Simulation summary

LDA run on Ir4CuAuZn6 (C2/m) (remark: doubtful: it includes the strain energy of another functional's geometry) finished: energy of mixing from Ir2AuZn3 and Ir2CuZn3 in the Cmmm structure = 4.391 meV/atom